1. tetragonal KPmTe4 (P4/nbm): r2SCAN+rVV10 (remark: 4f levels left out) energy above the convex hull 0.0 meV atom⁻¹, crystallographic density D_x 5.59 g/cm^3, DFT+SOC formation energy -1.124 eV atom⁻¹
2. monoclinic BiRuSc4 (C2/c): r²SCAN ⟨q_Bader⟩(Sc) 1.25 e, ⟨q_Bader⟩(Ru) -2.93 e, ⟨q_Bader⟩(Bi) -2.07 e
3. triclinic C13H23N3O3 (P1): r2SCAN+rVV10 calculated minimum direct band gap 5.06 eV
4. trigonal AsKNaRb (P-3m1): r2SCAN+rVV10 shifted to the HSE06 gap calculated onset–gap separation (E_onset − E_gap) 0.23 eV, photon energy at which the direct absorption coefficient reaches 10 μm⁻¹ 2.03 eV, optical absorption coefficient for vertical transitions at a wavelength of 589 nm 12 per μm, ideal solar cell efficiency η (thickness L = 0.5 μm, direct absorption) 20.8 %
5. hexagonal BaCCsFO3 (P-6m2): HSE06 calculated minimum direct band gap 5.90 eV, calculated band gap with SOC 5.90 eV
6. Sm2HfS5 (Pnma): r²SCAN (remark: 4f levels left out) energy above the convex hull 0.0 meV atom⁻¹, crystallographic density D_x 6.35 g/cm^3, DFT+SOC formation energy -2.190 eV atom⁻¹ [expt.: density = 6.45 g/cm³ (orthorhombic)]
7. monoclinic Al2Br8Ti (C2/c): r2SCAN+U+rVV10 calculated minimum direct band gap 2.42 eV
8. orthorhombic Al2BaLa3 (Pmc2_1): r²SCAN absorption cross section per unit volume of a small sphere in water from 400 to 700 nm 18 μm²/μm³, absorption cross section per unit volume of a small sphere in water from 700 to 1350 nm 4.6 μm²/μm³
9. tetragonal GaPtRhSc (I-4m2): r²SCAN mean atomic volume 15.4 Å³/atom
10. La2Ni5Pt5 (Pmmm): r²SCAN maximum ρλ over the transport axes 20.8 ×10⁻¹⁶ Ω m², transport spin polarisation 15 %
11. orthorhombic PdSbSnSr (Cmcm): r2SCAN+rVV10 average Bader volume per Sr atom 20.2 Å^3, average Bader volume per Pd atom 24.2 Å^3, average Bader volume per Sn atom 24.4 Å^3, average Bader volume per Sb atom 35.5 Å^3
12. tetragonal AgCaGa2Pt (P4/nmm): r²SCAN hyperbolic bandwidth 0.00 eV, mean ε2 over 800–2500 nm (interband only, no Drude term) 39
13. LaSc2Au4Zn (R-3m): r²SCAN hyperbolic bandwidth 0.00 eV, mean ε2 over 800–2500 nm (interband only, no Drude term) 50
14. monoclinic Ag2As3La2 (C2/m): r²SCAN ⟨q_Bader⟩(La) 1.64 e, ⟨q_Bader⟩(Ag) 0.00 e, ⟨q_Bader⟩(As) -1.09 e
15. orthorhombic As4Ni4Sr3 (Immm): r²SCAN elastic stiffness constant C44 45.2 GPa, elastic stiffness constant C55 42.7 GPa, elastic stiffness constant C66 38.1 GPa
16. KHf2N3 (Cmcm): r²SCAN energy above the convex hull 149 meV atom⁻¹, E_coh 6.12 eV atom⁻¹, crystallographic density D_x 7.76 g/cm^3, DFT+SOC formation energy -1.459 eV atom⁻¹
17. triclinic B2BaS6Te2 (P-1): r2SCAN+rVV10 formation energy per atom -0.63 eV atom⁻¹
18. tetragonal AgCuPd4 (P4/mmm): r²SCAN average Bader volume per Pd atom 15.5 Å^3, average Bader volume per Cu atom 10.9 Å^3, average Bader volume per Ag atom 15.4 Å^3
19. V4MnRu5 (P4/mmm): r²SCAN elastic stiffness constant C11 383 GPa, elastic stiffness constant C12 182 GPa, elastic stiffness constant C13 161 GPa, elastic stiffness constant C33 334 GPa, elastic stiffness constant C44 108 GPa, elastic stiffness constant C66 116 GPa
20. Sr4AuN2 (Cmcm): r2SCAN+rVV10 ⟨q_Bader⟩(Sr) 1.33 e, ⟨q_Bader⟩(Au) -1.39 e, ⟨q_Bader⟩(N) -1.96 e
21. orthorhombic KNaPdTe2 (Cmc2_1): r2SCAN+rVV10 K-site V_zz 0.85 ×10²¹ V/m², EFG asymmetry parameter η at the K site 0.79, K NQCC (absolute value) 1.24 MHz, max. NQR freq. (K) 0.683 MHz, Na-site V_zz -0.68 ×10²¹ V/m², EFG asymmetry parameter η at the Na site 0.80
22. monoclinic C14H8N2O2 (P2_1/c): r2SCAN+rVV10 ⟨q_Bader⟩(C) 0.29 e, ⟨q_Bader⟩(H) 0.08 e, ⟨q_Bader⟩(O) -1.13 e, ⟨q_Bader⟩(N) -1.22 e
23. triclinic NH4Sb(PO4)F·H2O (P-1): r2SCAN+rVV10 occupation n_2p per N atom 4.2, centre of gravity of the occupied N 2p states with respect to the top of the valence band -7.68 eV, occupation n_1s per H atom 0.4, centre of gravity of the occupied H 1s states with respect to the top of the valence band -7.80 eV, occupation n_5s per Sb atom 1.6, centre of gravity of the occupied Sb 5s states with respect to the top of the valence band -5.93 eV
24. tetragonal O7S3Si2Tb4 (I4_1/amd): r²SCAN ⟨q_Bader⟩(Tb) 2.15 e, ⟨q_Bader⟩(Si) 3.31 e, ⟨q_Bader⟩(O) -1.61 e, ⟨q_Bader⟩(S) -1.32 e
25. monoclinic Cs5O6Re (C2/m): r²SCAN energy above the convex hull 0.0 meV atom⁻¹, E_coh 4.10 eV atom⁻¹, crystallographic density D_x 5.97 g/cm^3, DFT+SOC formation energy -1.760 eV atom⁻¹
26. tetragonal HgK2S4Ti (I-4): r2SCAN+rVV10 average Bader volume per K atom 22.2 Å^3, average Bader volume per Hg atom 25.3 Å^3, average Bader volume per Ti atom 10.4 Å^3, average Bader volume per S atom 34.2 Å^3
27. tetragonal AgCu4 (P4/nmm): r²SCAN absorption cross section per unit volume of a small sphere in water from 400 to 700 nm 29 μm²/μm³, absorption cross section per unit volume of a small sphere in water from 700 to 1350 nm 1.1 μm²/μm³
28. hexagonal HfPt2Zn3 (P6/mmm): r²SCAN Zn NQCC (absolute value) 22.1 MHz, max. NQR freq. (Zn) 6.14 MHz
29. monoclinic Ag2PaRb2Se4 (C2/m): r2SCAN+rVV10 density of states effective mass for electrons 5.3 mₑ, N_c at 300 K 3.1e+20 cm^-3, energy offset of the next same-spin conduction band 0.11 eV, hole density-of-states effective mass 21 mₑ, effective density of states at the valence band edge at 300 K 2.4e+21 cm^-3, energy separation to the next valence band of the same spin 0.80 eV
30. monoclinic C15H16N2OS (P2_1): r2SCAN+rVV10 hole effective mass along b 17 mₑ, hole band mass in a direction inclined at 6° to [001] 19 mₑ, hole effective mass m_h* at 6° from the (100) normal 48 mₑ
31. Nb12RuAu3 (Pmmm): r²SCAN shortest Nb–Nb bond length 2.52 Å, nearest-neighbour Nb–Ru distance 2.85 Å, nearest-neighbour Nb–Au distance 2.91 Å
32. infinite-layer SrCuO2 (P4/mmm): r²SCAN occupation n_3d per Cu atom 9.3, normalized first moment of the occupied Cu 3d projected density of states about E_F -2.99 eV, occupation n_2p per O atom 5.2, normalized first moment of the occupied O 2p projected density of states about E_F -2.81 eV